Simulation summary

Within SOGGA, Co3PtNi2 (I41/amd) is found to have a density of states within about 0.4 eV of the Fermi level of 1.177 states/eV per atom, a spin polarisation near the Fermi level of -61.94 % and a largest spin moment on one atom of 1.731 μB.

Within r2SCAN, a neutral Nb-on-Ta antisite (site 2 of 2) in TaNb2CN2 (P3m1) (48-atom cell) is found to have a density of states within about 0.4 eV of the Fermi level of 0.303 states/eV per atom.

The neutral Mn vacancy in Al2Au4Mn (I4/mmm) (supercell of 28 atoms) was studied in PBEsol, where its density of states within about 0.4 eV of the Fermi level equals 0.447 states/eV per atom, its spin polarisation near the Fermi level equals -4.53 % and its largest spin moment on one atom equals 3.635 μB.

Within PBEsol, the neutral Sr vacancy in Cu2MgSr (P63/mmc) (supercell of 32 atoms) is found to have a density of states within about 0.4 eV of the Fermi level of 0.465 states/eV per atom.

Within r2SCAN, Zn substituting for Cu in La2Pd2Cu (C2/m) (1 in 6) is found to have a density of states within about 0.4 eV of the Fermi level of 0.711 states/eV per atom.

Ti replacing vanadium in W3V2N5 (P-6m2) (1 of 8 replaced) was studied in r2SCAN+D3(BJ) (remark: doubtful: the cells may differ in a second way, such as a distortion that only some of them made, so their differences needn't come from the stated change), where its density of states within about 0.4 eV of the Fermi level equals 0.335 states/eV per atom.

Within PBEsol, Co4Ir3 (I4/mmm) (remark: doubtful: it relaxed to a cell whose proportions differ from the given one's by over 8%) is found to have a density of states within about 0.4 eV of the Fermi level of 1.294 states/eV per atom, a spin polarisation near the Fermi level of -14.85 % and a largest spin moment on one atom of 1.502 μB.

TiCu2Al (P2/m) was studied in HSE06, where its density of states within about 0.4 eV of the Fermi level equals 0.569 states/eV per atom.

The neutral Ti vacancy in Al2Mo2Ti (P4/mbm) (supercell of 30 atoms) was studied in r2SCAN+SOC, where its density of states within about 0.4 eV of the Fermi level equals 0.449 states/eV per atom.

Within HSE12, AuAgIn4 (P4/mmm) is found to have a density of states within about 0.4 eV of the Fermi level of 0.280 states/eV per atom.

Within MS-PBEl, a neutral Sr interstitial in Ga4IrRu2Sr (R-3m) (supercell of 32 atoms) is found to have a density of states within about 0.4 eV of the Fermi level of 0.511 states/eV per atom.

Au substituting for Ir (site 1 of 2) in Ru3Ir2 (P-6m2) (6.25% Au) was studied in vdW-DF, where its density of states within about 0.4 eV of the Fermi level equals 0.942 states/eV per atom.

Cl replacing Te in a sheet of Sc2PTe2 (7.14% Cl doping) was studied in SG4, where its density of states within about 0.4 eV of the Fermi level equals 0.438 states/eV per atom.

Zr4MoHfN6 (Pm) was studied in rMS-RPBEl (remark: doubtful: the average over energy may be far from the value at the Fermi level itself, and can even change the other way), where its density of states within about 0.4 eV of the Fermi level equals 0.321 states/eV per atom.

Within rev-vdW-DF2, MoNbS3Se (P1) is found to have a density of states within about 0.4 eV of the Fermi level of 0.562 states/eV per atom.

The neutral Co vacancy in CoLaGeN (P4/nmm) (supercell of 32 atoms) was studied in r2SCAN, where its density of states within about 0.4 eV of the Fermi level equals 0.469 states/eV per atom.

Within BEEF-vdW, Ag2MgBa4 (P63/mmc) is found to have a density of states within about 0.4 eV of the Fermi level of 0.986 states/eV per atom.

Within PBEsol, Pd2GdSi3 (P6/mmm) is found to have a density of states within about 0.4 eV of the Fermi level of 0.576 states/eV per atom, a spin polarisation near the Fermi level of -35.41 %, a shear modulus (Hill average) of 40.16 GPa, a Young's modulus (Hill average) of 109.8 GPa, an elastic constant C11 of 183.8 GPa and an elastic constant C12 of 120.5 GPa.

Ti replacing Ta in ZnNiRhTa (I-4m2) (1 of 8 replaced) was studied in r2SCAN+SOC (remark: doubtful: the average over energy may be far from the value at the Fermi level itself, and can even change the other way), where its density of states within about 0.4 eV of the Fermi level equals 0.369 states/eV per atom.

Within HSE06, Ni replacing Cu (site 1 of 2) in Cu4Pt3 (R3) (1 of 16 replaced) is found to have a density of states within about 0.4 eV of the Fermi level of 0.455 states/eV per atom.

Nb replacing Hf in FeRu2HfC (P2/m) (1 of 6 replaced) was studied in LDA, where its density of states within about 0.4 eV of the Fermi level equals 0.525 states/eV per atom.

Mo replacing Ta (3-fold site) in AlTa3C2 MAX phase (1 of 24 replaced) was studied in r2SCAN+SOC, where its density of states within about 0.4 eV of the Fermi level equals 0.201 states/eV per atom.

MnRh (Pm-3m) was studied in SOGGA, where its density of states within about 0.4 eV of the Fermi level equals 0.774 states/eV per atom, its spin polarisation near the Fermi level equals 72.92 % and its largest spin moment on one atom equals 3.387 μB. Experimentally, MnRh (tetragonal CuAu (L1_0) type, P4/mmm) has an ordered moment of 2.3 μB (for Mn, 77 K, neutron diffraction).

Within r2SCAN, Nb7BaO9 (P4/mmm) is found to have a density of states within about 0.4 eV of the Fermi level of 0.238 states/eV per atom.

Within HSE06, a neutral Pt interstitial in ordered IrPt3Ge0.5Si3.5 (Pm) (supercell of 32 atoms) is found to have a density of states within about 0.4 eV of the Fermi level of 0.150 states/eV per atom.

MoHf5Si4 (P4/m) was studied in r2SCAN, where its density of states within about 0.4 eV of the Fermi level equals 0.430 states/eV per atom.

NiW2P3 (C2/m) was studied in r2SCAN, where its density of states within about 0.4 eV of the Fermi level equals 0.417 states/eV per atom.

SnGe2Si4 (P1) was studied in PBEsol, where its density of states within about 0.4 eV of the Fermi level equals 0.141 states/eV per atom.

Cd replacing Pt in L12-ordered PtFe3 (1 of 8 replaced) was studied in PBEsol, where its density of states within about 0.4 eV of the Fermi level equals 1.204 states/eV per atom, its spin polarisation near the Fermi level equals -28.56 %, its net spin moment of the cell equals 63.75 μB and its largest spin moment on one atom equals 2.630 μB.

Within PBEsol, a neutral Pd vacancy in RhPd3 (Pm-3m) (32-atom cell) is found to have a density of states within about 0.4 eV of the Fermi level of 1.631 states/eV per atom.

The neutral Co vacancy (site 1 of 3) in Al6Co3RhRu2 (Pm) (supercell of 36 atoms) was studied in HSE06, where its density of states within about 0.4 eV of the Fermi level equals 0.192 states/eV per atom.

A neutral Pd vacancy (next to 8 Pd and 4 Pt) in Pt2Pd3 (I4/mmm) (25-atom cell) was studied in HSE06, where its density of states within about 0.4 eV of the Fermi level equals 1.138 states/eV per atom.